Calculated properties

wurtzite-phase ZnO(0001), hydroxylated at 5.6 bridging OH per nm², with a subsequently adsorbed load of 3.7 HCl per nm², reaction HCl(g) → HCl(surface, split or whole), 1.08 nm² cell
functional: r²SCAN+rVV10
remark: not checked against measurements; a rebuilt layer, which a real surface needn't reach; the polar slab has an unscreened field
mean reaction energy between zero coverage and this coverage: -2.21 eV
mean energy of reaction for raising the coverage from 1.9 per nm² to this value: -2.01 eV

amorphous TiO₂ with 4.1×10¹⁴ OH/cm², reaction Ru(tmm)(CO)3 → Ru(tmm)(CO)2* + CO (Ru(tmm)(CO)3 = tricarbonyl(trimethylenemethane)ruthenium) at a full inhibitor layer of butanethiol (bound by BuSH + OH* → C4H9S* + H2O; 2.7 per nm²), 1.46 nm² cell, gas at 10 Pa
functional: transition-state theory on optB88-vdW//r²SCAN+rVV10
remark: not checked against measurements; one patch of a glass that a learned potential made; with estimated vibrations
log₁₀ of the net reaction rate per surface site (s⁻¹) at 150 °C, side reactions ignored: -14.4
log₁₀ of the net reaction rate per surface site (s⁻¹) at 250 °C, side reactions ignored: -11.9
log₁₀ of the net reaction rate per surface site (s⁻¹) at 350 °C, side reactions ignored: -10.1

methylated amorphous SiO₂ with 2.8 Si-CH₃/nm² and 1.4 OH/nm² (model of SiOCH), reaction OH* + HexSH → C6H13S* + H2O (HexSH = hexanethiol), 1.45 nm² cell, gas at 10 Pa
functional: transition-state theory on r²SCAN+rVV10
remark: not checked against measurements; one patch of a glass that a learned potential made; the slab may have a lower form
Arrhenius activation energy for desorption of the gaseous product at 250 °C: 0.26 eV
log10(A_des / s⁻¹) for the gaseous product at 250 °C: 14.4
log10 of the desorption rate constant of the gaseous product in s⁻¹ at 250 °C: 11.9

gaseous PtF4, 10 Pa in 100 Pa of N2
functional: unimolecular rate theory on PBE0-D3(BJ)
remark: the same calculation in ωB97M-V missed its lab check on main-group rates; spin-orbit coupling is treated only roughly
common logarithm of the upper bound to the total one-step unimolecular thermal decomposition rate in s⁻¹ at 100 °C: -24.1
common logarithm of the upper bound to the total one-step unimolecular thermal decomposition rate in s⁻¹ at 200 °C: -16.1
common logarithm of the upper bound to the total one-step unimolecular thermal decomposition rate in s⁻¹ at 300 °C: -11.0
common logarithm of the upper bound to the total one-step unimolecular thermal decomposition rate in s⁻¹ at 400 °C: -7.5
T at which k_uni,max = 0.01 s⁻¹ (upper bound, all one-step unimolecular decomposition channels): 665 °C

amorphous HfO2 with 6.7 OH per nm², surface Hf atom (bonded to 6 O, and to P of the adsorbate; 3.3 Å below the adsorbate-free surface's top heavy atom) beside intact adsorbed PH3, coverage 0.84 per nm²
functional: r²SCAN+rVV10
remark: one small patch, and a learned potential made the glass
minimum Hf–O bond length: 1.99 angstrom
largest bond length d(Hf–O): 2.26 angstrom
hafnium–phosphorus bond distance to the adsorbate: 2.98 angstrom

clean (100) surface of TiN, reaction [C4H9S]* + WF6 → F* + [C4H9S]WF5 at a full inhibitor layer of butanethiol (bound by BuSH → C4H9S* + ½ H2; 5.6 per nm²), 1.78 nm² cell, gas at 10 Pa
functional: transition-state theory on optB88-vdW//r²SCAN+rVV10
remark: not checked against measurements; from a constrained structure, not a true saddle; the constraint may raise the top; the reference layer relaxed to a lower form; the top may be a constrained point on the way into the layer; with estimated vibrations
log10 γ (γ = reaction probability per collision) at 400 °C: -14.8

Ti2N (P42/mnm), interstitial C, another low site, C takes a site of N and pushes that atom out, C next to 6 Ti and 1 N, host N displaced off the lattice sites, 0.13 Å from the nearest ideal N site
functional: DFT-r2SCAN
QTAIM atomic charge q(C): -2.22 e
C Bader volume: 13.7 Å^3

diamond cubic Si (Fd-3m), C on Si's site
functional: DFT-r2SCAN
remark: may be far off, from a poor partition
Bader charge of the C atom in charge state 0: -2.40 e

wurtzite Ga0.75Sc0.25N with Gd on 8.33% of the cation sites, stress-free, one quasi-random Ga32Sc12Gd4N48 cell
functional: DFT-HSE06
remark: this method missed its lab check; 4f levels left out
calculated electronic band gap (counting any defect levels): 3.45 eV

Si₃₂C₁₆O₄₈H₃₂ model of organosilicate glass (SiCOH) in which one bridge in four is CH₂, one CH4 molecule, at one cell's lowest site, centred 2.69 Å from the nearest atom of the undisturbed glass, closest contact H to H 2.36 Å
functional: r²SCAN+rVV10
remark: not checked against measurements; the glass is a bond-switching model
solution energy E_sol (gas-phase reference, negative = bound): -0.35 eV
zero-point energy (ZPE) contribution to the energy of solution: 0.04 eV

Ta_W substitutional defect in amorphous W₄N, mean over sites
functional: DFT-r2SCAN
remark: a learned potential made the glass
electrons lost by Ta according to Bader charge analysis: 0.92 e
Bader atomic volume of Ta: 14.3 Å^3
Ta magnetic moment: 0.0 μ_B
nearest-neighbor distance of Ta: 2.40 angstrom

the gas-phase dissociation GeH2F → GeH2 + F
functional: ωB97M-V//ωB97X-D3(BJ)
remark: not checked against measurements
bond dissociation energy D_0: 4.15 eV

a-InGaO (In:Ga = 1:1), O atom (bonded to 1 In and 2 Ga; to 1 In and 3 Ga without the defect; 2.02 Å from the defect) at an O vacancy (charge +2; the missing O was bonded to 1 In and 2 Ga; nearest metals Ga at 1.9 Å, In at 2.5 Å, Ga at 2.7 Å, In at 3.4 Å and Ga at 3.5 Å)
functional: LAK on r²SCAN geometries
remark: such values missed their lab check; a learned potential made the glass; includes a lasting rearrangement of the glass
¹⁷O quadrupolar coupling constant C_Q: 3.78 MHz

CCHC* → CHC* + C* on Ru(10-15)
functional: r²SCAN+rVV10//rev-vdW-DF2
remark: not checked against measurements
reaction energy with each species adsorbed separately: -0.82 eV

a-InZnO (In:Zn = 1:1), In atom (neighbours O at 2.14, 2.16, 2.19, 2.30, 2.37 and 2.40 Å; nearest metal Zn at 3.27 Å; 4.62 Å from the defect) at an O vacancy (charge +1; the missing O was bonded to 2 In and 1 Zn; nearest metals In at 1.9 Å, In at 2.0 Å, Zn at 2.1 Å, Zn at 3.4 Å and Zn at 3.4 Å)
functional: DFT-r2SCAN
remark: not checked against measurements; a learned potential made the glass; it may ionize in a larger cell; this method's Ga and In couplings were 30 to 70% too small in two measured radicals; the isotropic part lacks core polarization; this form is never the stable one in HSE06
¹¹⁵In hyperfine tensor average (A_xx + A_yy + A_zz)/3: 95.5 MHz
principal ¹¹⁵In hyperfine coupling constant of least magnitude: 94.7 MHz
principal value of A(¹¹⁵In) with the second-largest magnitude: 94.8 MHz
principal ¹¹⁵In hyperfine coupling constant of greatest magnitude: 97.1 MHz

rutile TiO2 with 2 Gd for Ti and 1 O vacancy in 12 formula units, lowest arrangement found, stress-free, space group P1, the ideal rutile cell's axes a ≤ b
functional: r²SCAN+rVV10
remark: not checked against measurements; the rutile cell is partly reconstructed; the rutile cell can't hold a distortion that may lower it
length of lattice vector a: 4.659 angstrom
b-axis lattice constant: 4.678 angstrom
c-axis lattice constant: 3.100 angstrom
V per formula unit: 33.66 Å^3
maximum deviation from 90° of the angles between lattice vectors: 4.6 degrees

the gas-phase reaction HfI4 + Si(OSiH3)3 → HfI3 + SiI(OSiH3)3, second reactant: a molecular model of an E′ centre, which is a threefold Si with an unpaired electron; surface modeled: silica
functional: ωB97M-V//ωB97X-D3(BJ)
remark: not checked against measurements; strong spin-orbit coupling is left out
enthalpy change of the reaction at 298 K: -9.2 kJ/mol
Gibbs free energy of reaction at 100 °C and 1 bar: -8.8 kJ/mol
Gibbs free energy of reaction at 200 °C and 1 bar: -9.6 kJ/mol
Gibbs free energy of reaction at 300 °C and 1 bar: -10.6 kJ/mol
Gibbs free energy of reaction at 400 °C and 1 bar: -11.8 kJ/mol

the gas-phase dissociative electron attachment e⁻ + SnCl3(OtBu) → SnCl3⁻ + OtBu
functional: r²SCAN-D4//ωB97X-D3(BJ)
remark: not checked against measurements
thermochemical reaction threshold ΔE(0 K): -1.03 eV

initially bare Al(111), after adsorbing 14.5 S per nm², reaction S(g) → S(surface), 0.83 nm² cell
functional: RPBE//r²SCAN+rVV10
remark: r2SCAN+rVV10 missed its lab check; a rebuilt layer, which a real surface needn't reach
mean reaction energy between zero coverage and this coverage: -4.43 eV

non-crystalline In–Ga–Zn oxide with [In]:[Ga]:[Zn] = 2:1:1, In atom (neighbours O at 2.07, 2.10, 2.15, 2.19 and 2.40 Å; nearest metal Zn at 3.31 Å; 3.0 Å from the defect) at interstitial H (charge +1; as a hydroxyl; nearest metals Zn at 2.3 Å, Zn at 2.3 Å, In at 2.6 Å, Ga at 2.8 Å and In at 3.0 Å)
functional: DFT-r2SCAN
remark: not checked against measurements; a learned potential made the glass; without the cell's charged background, about 0.2 eV higher per unit of positive charge; with the core hole its sign may differ
initial-state indium 1s core-electron binding energy minus its mean value in the film without defects: 0.67 eV
initial-state In 1s core-level binding energy shift relative to the same atom in the defect-free structure: 0.38 eV

uncovered (110) face of molybdenum, N atom (in C6H16NSi; bonded to 2 C and Si) of reacted SiH3(NiPr2) (split into C6H16NSi (on Mo) and H (on Mo)), coverage 0.89 per nm²
functional: RPBE ΔSCF on r²SCAN+rVV10 geometries
remark: its lab check passed, but had no case like this; other products may be lower
BE(N 1s) relative to the Fermi edge with single-line experimental calibration: 398.00 eV

gaseous SnF2, name: tin difluoride
functional: ωB97X-D3(BJ)
distance between the central Sn atom and a coordinating F atom: 1.934 angstrom
fluorine–tin–fluorine angle: 96 degrees

h-BN (P63/mmc), interstitial Mo, with the pure elements as reservoirs
functional: DFT-HSE06
remark: a lower state may be missing; a hybrid suits this metal reservoir poorly; not checked against measurements
defect formation energy with E_F halfway between the VBM and CBM: 4.85 eV
most stable charge state with the Fermi level at midgap: 0.00 e
defect formation energy at the valence band maximum (q = +2): 1.05 eV
defect formation energy at the valence band maximum (q = +1): 2.11 eV
defect formation energy at the valence band maximum (q = 0): 4.85 eV
defect formation energy at the valence band maximum (q = -2): 15.84 eV

model 2 of the a-SiO₂/a-InGaZnO₄ interface with a nearby oxygen vacancy, 1.3 Å into the amorphous InGaZnO4 from interface 2, at a site bonded to 2 In + 1 Zn, Fermi level at the VBM of amorphous InGaZnO4, against O2 molecules
functional: HISS
remark: one site in one model; not checked against measurements
formation energy (q = 0): 3.63 eV